DFT results

Q: What does RPBE//rev-vdW-DF2 give for the reaction CH3CO* + O* → CH2CO* + OH* on Ru(0001) (remark: not checked against measurements)?
A: The reaction energy relative to isolated adsorbed species, without coadsorbate interactions is 0.74 eV.

Q: What does RPBE//rev-vdW-DF2 give for the reaction MoF6* + B* → MoF5* + BF* on Mo(110) (remark: this method puts whole depositions too far uphill; an adsorbed state has a lower form, perhaps behind a barrier)?
A: The reaction energy relative to isolated adsorbed species, without coadsorbate interactions is -2.17 eV.

Q: What does rev-vdW-DF2//r2SCAN+rVV10 give for the reaction Mo(cht)(CO)3 → C10H7MoO3* + H* (by C-H scission; Mo(cht)(CO)3 = tricarbonyl(cycloheptatriene)molybdenum) at a full inhibitor layer of 3-hexyne (bound by hexyne → C6H9* + ½ H2; 3.4 per nm²), less one molecule per cell, on bare W(110) (1.48 nm² cell) (remark: not checked against measurements; no path to this product was searched; other bonds change too)?
A: The reaction energy to the adsorbed products, relative to the separated reactants is -2.88 eV.

Q: What does r2SCAN+rVV10 give for the reaction NH2* + EtOH → OEt* + NH3 (EtOH = ethanol) on amorphous Si3N4 with 4.3 NH2 and 4.3 NH per nm² (1.16 nm² cell) (remark: not checked against measurements; its edge-sharing tetrahedra may be unusually reactive; one patch of a glass that a learned potential made; the slab has a lower form)?
A: The reaction energy to the adsorbed products, relative to the separated reactants is -1.24 eV, the overall energy change of reaction from isolated reactants to isolated products is -0.73 eV and the product desorption energy is 0.51 eV.

Q: What does HSE06-D3(BJ)//r2SCAN+rVV10 give for the reaction OH* + CF3C2H4SH → C3H4F3S* + H2O on amorphous SiO2 surface with an OH density of 4.1 nm⁻² (slab cell with a surface area of 1.45 nm²) (remark: not checked against measurements; one patch of a glass that a learned potential made; the slab has a lower form)?
A: The reaction energy to the adsorbed products, relative to the separated reactants is 0.21 eV, the overall energy change of reaction from isolated reactants to isolated products is 0.29 eV and the product desorption energy is 0.08 eV.